Calculations on the reaction CpH* → (Cp)* + H* on Al/Ni-terminated NiAl(110) precovered with 6.4 Al(CH3) per nm² (0.94 nm² surface supercell) with optB88-vdW//rev-vdW-DF2 (remark: the same calculation in rev-vdW-DF2 missed its lab check on clean surfaces' barriers; the layer rearranges into a higher form than its reference, and a lower one may exist; it binds differently on the clean surface) yield a ΔE_TS relative to the clean surface (gas-phase reference for both) of 2.19 eV. With HSE06, we obtain for Nb replacing In (Nb_In) in zincblende indium monophosphide in F-43m a ZPL (e⁻ capture at q = +1) of 0.81 eV, a structural relaxation energy after a defect of charge +1 captures an electron of 0.16 eV, an average phonon energy for electron capture in charge state +1 of 30 meV, a Huang–Rhys factor (lower bound) for electron capture in the +1 charge state of 5.3, a classical barrier height E_b for radiationless electron capture at defect charge +1 of 0.67 eV and a luminescence peak if a centre of charge +1 captures an electron radiatively of 0.65 eV. With HSE06-D3//r²SCAN+rVV10, we obtain for pyridine adsorbed on amorphous InGaZnO4 with 6.9 OH per nm² (molecular adsorption, coverage 0.86 nm⁻²) (remark: not checked against measurements; one small patch, and a learned potential made the glass; the surface is metastable, as it has a lower form; a bond of the surface opens) an adsorption energy (negative if bound) of -1.16 eV. Calculations on a full inhibitor layer of trimethoxy(phenyl)silane (bound by SiPh(OMe)3 → SiC9H13O3* + ½ H2) on clean (110) facet of W (1.48 nm² periodic slab, molecular surface concentration 1.3 nm⁻²) with r²SCAN+rVV10 (remark: this method missed its lab check on layers' densities and losses; a molecule has in effect broken) yield an average energy change of the reaction per molecule of -3.43 eV and a reaction energy of putting back the most weakly held molecule of -3.03 eV. With HSE06, we obtain for Pca2_1 HfO2:(La,Sc) with 3.12% La and 3.12% Sc on the cation sublattice and 1.56% charge-compensating V_O on the O sublattice (at zero stress, single quasirandom Hf30LaScO63 supercell without domain walls, tensor axes: 1 long axis, 3 along P (P = 0 in fluorite)) (remark: not checked against measurements) a stiffness matrix element C44 of 94 GPa, a stiffness matrix element C55 of 83 GPa and a stiffness matrix element C66 of 121 GPa. Calculations on tetragonal (P42/nmc) ZrO2 doped with 6.25 at.% Si (cation basis) (ε_xx = ε_yy = +2% referred to the polar phase's (111) plane, this phase's own lowest-energy orientation, one SQS realization, Zr30Si2O64) with r²SCAN+rVV10 (remark: not checked against measurements; the tetragonal cell is distorted, and is tetragonal only on average) yield an average high-frequency dielectric constant ε_∞ of 4.92. With PBEsol, we obtain for the band of the symmetric Si-O stretch of O bonded to two Si (mixed with the motion of the slab's own bonds; skeletal bend at Si bonded to C and three O; one mode per cell) at the reacting site after the step O-H* + SiPh(OMe)3 → O-SiPh(OMe)2* + MeOH on OH-terminated α-cristobalite SiO2(101) with 4.9 single Si-OH groups per nm² (1.6 nm² supercell) (remark: not checked against measurements; the product may have lower forms; less sure, as it couples to atoms that were held; rough, from few k-points) an absolute IR intensity A per cell (E ∥ surface, both directions summed) of 100 km/mol. Calculations on a surface O atom (bonded to H and Hf, and to Hf of the adsorbate; level with the adsorbate-free surface's top heavy atom; one of 2 alike) beside reacted Hf(NMe2)4 (turned into C8H25HfN4 (with H from the slab, on Hf and O)) on amorphous HfO2 with a surface OH density of 6.7 nm⁻² (θ = 0.84 nm⁻²) with PBEsol ΔSCF on r²SCAN+rVV10 geometries (remark: its lab check passed, but had no case like this; one small patch, and a learned potential made the glass; other products may be lower) yield a binding energy E_b of the oxygen 1s level with respect to the vacuum level of the surface without adsorbates (calibrated to one measured line) of 536.26 eV and a XPS chemical shift of O 1s from the substrate component of 1.74 eV.